Q: What does r2SCAN meta-GGA give for Hf1 In2 Zn12 Zr1 (I4/mmm, tetragonal)?
A: The ρ is 8.028 g/cc, the mean NN distance is 2.812 Å, the lattice parameter a is 5.652 Å, the c is 16.62 Å and the average Zn-site bond length (12 nearest neighbors) is 2.864 Å.